Relaxed structures from a DFT study of In on Ga's site next to interstitial N in GaN (P63mc)

They can include metastable forms and reference structures, such as a clean host or a free molecule. Learned potentials proposed many of the starting structures, and made any amorphous part.

A periodic cell (Ga77InN79, net moment 1 μB), relaxed in HSE06:
157
Lattice="11.1438 -2.7574 5.1846 -1.592 -8.2721 10.3692 6.3679 -5.5148 -10.3692" pbc="T T T"
N 8.007 -6.525 -8.422
Ga 6.367 -7.346 -7.772
N 9.548 -7.368 -5.823
N 12.708 -7.364 -5.826
N 6.362 -7.349 -5.823
N 4.737 -4.626 -5.768
Ga 6.378 -9.188 -5.197
Ga 4.766 -6.459 -5.159
Ga 7.958 -6.459 -5.164
Ga 11.13 -6.445 -5.18
N 6.394 -9.18 -3.251
N 6.366 -3.682 -3.265
N 9.548 -9.2 -3.224
N 12.722 -9.199 -3.227
N 15.905 -9.199 -3.227
N 4.772 -6.447 -3.217
N 7.948 -6.439 -3.222
N 11.092 -6.437 -3.23
N 14.201 -6.432 -3.221
N 3.177 -3.685 -3.221
Ga 4.786 -10.052 -2.645
Ga 7.96 -10.12 -2.586
Ga 11.136 -10.123 -2.588
Ga 14.308 -10.131 -2.592
Ga 6.366 -7.353 -2.58
Ga 9.526 -7.363 -2.581
Ga 12.657 -7.361 -2.581
Ga 4.78 -4.6 -2.606
Ga 7.953 -4.595 -2.606
Ga 15.705 -7.421 -2.503
N 6.544 -12.981 -0.73
N 4.767 -9.907 -0.714
N 4.791 -4.6 -0.652
N 7.966 -4.591 -0.652
N 7.951 -10.127 -0.628
N 11.14 -10.117 -0.635
N 14.319 -10.114 -0.641
N 9.544 -7.363 -0.631
N 12.716 -7.359 -0.629
N 3.16 -7.305 -0.643
N 6.382 -7.326 -0.634
N 11.142 -4.607 -0.647
N 3.218 -1.875 -0.645
In 4.808 -11.922 -0.211
Ga 8.015 -11.974 0.015
Ga 11.17 -11.956 0.001
Ga 14.326 -11.951 -0.015
Ga 6.383 -9.156 0.013
Ga 9.546 -9.202 0.008
Ga 12.726 -9.195 0.004
Ga 4.777 -6.429 -0.006
Ga 7.966 -6.421 0.001
Ga 11.13 -6.439 0.008
Ga 14.301 -6.433 0.021
Ga 3.199 -3.7 -0.009
Ga 6.376 -3.681 -0.007
Ga 9.555 -3.683 -0.017
Ga 1.632 -0.97 -0.009
N 5.509 -11.854 1.807
N 14.328 -11.932 1.93
N 3.1 -9.062 1.946
N 3.201 -3.711 1.944
N 6.381 -3.684 1.949
N 9.557 -3.693 1.933
N 9.575 -14.728 1.951
N 8.121 -11.982 1.963
N 11.206 -11.948 1.953
N 4.177 -11.671 2.022
N 9.539 -9.201 1.959
N 12.726 -9.186 1.954
N 6.364 -9.141 1.964
N 1.551 -6.391 1.952
N 4.777 -6.423 1.951
N 7.971 -6.424 1.953
N 11.136 -6.438 1.959
Ga 9.658 -12.892 2.605
Ga 12.771 -12.873 2.595
Ga 7.936 -10.144 2.582
Ga 11.139 -10.114 2.591
Ga 14.314 -10.1 2.596
Ga 4.703 -9.898 2.611
Ga 9.547 -7.364 2.593
Ga 12.727 -7.353 2.596
Ga 3.147 -7.269 2.593
Ga 6.379 -7.319 2.597
Ga 1.579 -4.569 2.585
Ga 4.792 -4.6 2.593
Ga 7.969 -4.598 2.594
Ga 11.145 -4.6 2.587
Ga 3.229 -1.898 2.593
Ga 6.382 -1.852 2.592
Ga 6.64 -13.029 2.658
N 14.194 -15.702 4.49
N 1.595 -10.119 4.539
N 4.767 -10.095 4.542
N 7.951 -10.122 4.541
N 11.136 -10.113 4.546
N 6.364 -7.357 4.55
N 9.548 -7.359 4.547
N 3.183 -7.343 4.544
N 12.726 -7.338 4.547
N 1.595 -4.589 4.535
N 4.775 -4.601 4.546
N 7.944 -4.62 4.548
N 11.143 -4.59 4.546
N 6.393 -12.898 4.57
N 9.569 -12.88 4.559
N 12.743 -12.873 4.553
Ga 4.77 -11.957 5.137
Ga 12.694 -14.713 5.201
Ga 7.977 -11.951 5.196
Ga 11.149 -11.948 5.194
Ga 14.299 -11.889 5.186
Ga 3.171 -9.184 5.186
Ga 6.368 -9.197 5.182
Ga 9.542 -9.198 5.178
Ga 12.713 -9.169 5.184
Ga 1.596 -6.424 5.171
Ga 4.776 -6.436 5.186
Ga 7.954 -6.449 5.186
Ga 11.134 -6.43 5.184
Ga 3.186 -3.687 5.192
Ga 6.362 -3.683 5.187
Ga 9.529 -3.704 5.184
N 7.956 -11.945 7.143
N 11.125 -11.939 7.144
N 3.182 -9.195 7.134
N 6.366 -9.199 7.135
N 9.54 -9.189 7.135
N 1.617 -6.43 7.115
N 4.781 -6.439 7.135
N 7.956 -6.445 7.139
N 11.127 -6.42 7.138
Ga 0.056 -7.391 7.716
Ga 9.541 -12.872 7.773
Ga 12.721 -12.859 7.768
Ga 1.598 -10.122 7.776
Ga 4.775 -10.122 7.761
Ga 7.958 -10.109 7.779
Ga 11.13 -10.103 7.777
Ga 3.197 -7.359 7.776
Ga 6.366 -7.363 7.769
Ga 9.55 -7.356 7.777
N 4.788 -10.122 9.715
N 7.97 -10.11 9.735
N 11.144 -10.111 9.736
N 3.234 -7.368 9.723
N 6.382 -7.361 9.717
N 9.558 -7.356 9.735
Ga 11.142 -11.963 10.347
Ga 3.202 -9.204 10.362
Ga 6.368 -9.194 10.353
Ga 9.556 -9.191 10.381
N 11.149 -11.981 12.293
N 6.365 -9.188 12.303
N 9.563 -9.19 12.36
Ga 7.931 -10.135 12.918

A periodic cell (Ga77InN79, net moment 1 μB), relaxed in HSE06:
157
Lattice="11.1438 -2.7574 5.1846 -1.592 -8.2721 10.3692 6.3679 -5.5148 -10.3692" pbc="T T T"
N 7.971 -6.435 -8.423
Ga 6.366 -7.332 -7.791
N 9.538 -7.359 -5.83
N 12.688 -7.364 -5.827
N 6.372 -7.33 -5.844
N 4.745 -4.611 -5.77
Ga 6.406 -9.169 -5.242
Ga 4.783 -6.447 -5.163
Ga 7.961 -6.437 -5.171
Ga 11.115 -6.436 -5.185
N 6.448 -9.161 -3.315
N 9.584 -9.184 -3.243
N 12.745 -9.189 -3.237
N 15.905 -9.191 -3.238
N 4.781 -6.457 -3.211
N 7.973 -6.429 -3.224
N 11.142 -6.428 -3.23
N 3.182 -3.687 -3.208
N 6.358 -3.678 -3.248
Ga 4.827 -10.07 -2.79
Ga 7.999 -10.104 -2.608
Ga 11.163 -10.111 -2.595
Ga 14.325 -10.117 -2.593
Ga 6.39 -7.356 -2.595
Ga 9.56 -7.353 -2.59
Ga 12.726 -7.356 -2.588
Ga 4.781 -4.608 -2.593
Ga 7.949 -4.587 -2.605
Ga 15.875 -7.375 -2.519
N 5.261 -9.922 -0.955
N 6.514 -12.941 -0.688
N 8.131 -10.122 -0.656
N 7.97 -4.573 -0.65
N 11.21 -10.116 -0.643
N 14.346 -10.115 -0.64
N 12.737 -7.355 -0.632
N 3.148 -7.343 -0.624
N 6.423 -7.301 -0.642
N 9.576 -7.345 -0.634
N 4.784 -4.627 -0.638
N 11.143 -4.592 -0.634
N 3.216 -1.873 -0.647
Ga 11.167 -11.952 -0.007
Ga 8.027 -11.95 -0.004
Ga 14.323 -11.949 -0.02
Ga 9.658 -9.181 0.009
Ga 12.771 -9.19 0.009
Ga 6.658 -9.096 0.014
Ga 4.782 -6.469 0.008
Ga 8 -6.39 0
Ga 11.157 -6.424 0.007
Ga 14.314 -6.439 0.034
Ga 3.202 -3.7 -0.007
Ga 6.367 -3.686 -0.007
Ga 1.642 -0.969 -0.007
In 4.751 -12.171 0.095
N 4.395 -10.111 0.052
N 9.549 -14.707 1.947
N 14.311 -11.954 1.942
N 11.137 -11.944 1.946
N 6.424 -9.176 1.934
N 3.192 -3.681 1.944
N 6.366 -3.68 1.948
N 9.549 -3.686 1.938
N 7.959 -11.948 1.951
N 9.575 -9.186 1.961
N 12.746 -9.193 1.964
N 1.571 -6.413 1.955
N 4.77 -6.448 1.959
N 7.968 -6.429 1.951
N 11.148 -6.43 1.96
N 3.051 -9.132 2.064
N 4.77 -12.013 2.179
Ga 4.743 -10.079 2.435
Ga 9.549 -12.87 2.586
Ga 12.717 -12.873 2.588
Ga 7.98 -10.113 2.605
Ga 11.153 -10.112 2.601
Ga 14.328 -10.124 2.609
Ga 6.375 -7.351 2.593
Ga 12.734 -7.354 2.601
Ga 3.157 -7.314 2.635
Ga 9.556 -7.349 2.594
Ga 1.592 -4.581 2.577
Ga 4.779 -4.604 2.586
Ga 7.956 -4.597 2.587
Ga 11.142 -4.589 2.592
Ga 3.188 -1.847 2.588
Ga 6.357 -1.843 2.59
Ga 6.401 -12.887 2.658
N 14.152 -15.724 4.478
N 9.495 -12.874 4.539
N 12.59 -12.878 4.535
N 4.764 -10.097 4.489
N 6.358 -7.362 4.542
N 9.548 -7.347 4.548
N 1.61 -4.595 4.52
N 4.774 -4.603 4.538
N 7.923 -4.636 4.537
N 11.14 -4.58 4.55
N 6.37 -12.875 4.592
N 1.571 -10.123 4.587
N 7.956 -10.108 4.552
N 11.127 -10.105 4.555
N 3.18 -7.336 4.573
N 12.725 -7.337 4.552
Ga 4.761 -11.928 5.147
Ga 12.669 -14.709 5.19
Ga 7.937 -11.94 5.203
Ga 11.044 -11.943 5.193
Ga 3.188 -9.194 5.16
Ga 6.34 -9.204 5.161
Ga 9.538 -9.181 5.189
Ga 12.707 -9.159 5.191
Ga 7.942 -6.457 5.185
Ga 1.592 -6.422 5.183
Ga 4.777 -6.434 5.187
Ga 11.135 -6.422 5.186
Ga 3.193 -3.678 5.176
Ga 6.354 -3.683 5.179
Ga 9.494 -3.734 5.177
Ga 14.002 -11.851 5.315
N 12.725 -14.702 7.148
N 7.95 -11.939 7.149
N 11.103 -11.944 7.146
N 3.183 -9.193 7.126
N 6.359 -9.196 7.124
N 9.544 -9.182 7.142
N 1.606 -6.425 7.129
N 4.783 -6.432 7.138
N 7.957 -6.439 7.139
N 11.138 -6.418 7.138
Ga 0.025 -7.354 7.75
Ga 9.528 -12.867 7.786
Ga 12.671 -12.876 7.835
Ga 1.6 -10.115 7.769
Ga 4.77 -10.117 7.763
Ga 7.95 -10.102 7.771
Ga 11.134 -10.105 7.778
Ga 3.194 -7.358 7.766
Ga 6.366 -7.363 7.766
Ga 9.551 -7.347 7.776
N 4.78 -10.124 9.719
N 7.961 -10.103 9.725
N 11.148 -10.11 9.732
N 3.228 -7.369 9.721
N 6.379 -7.362 9.718
N 9.565 -7.347 9.736
Ga 7.963 -11.94 10.358
Ga 11.137 -11.946 10.38
Ga 3.2 -9.201 10.361
Ga 6.361 -9.195 10.354
Ga 9.554 -9.197 10.351
N 11.144 -11.954 12.325
N 6.347 -9.187 12.304
N 9.55 -9.202 12.316
Ga 7.928 -10.119 12.92
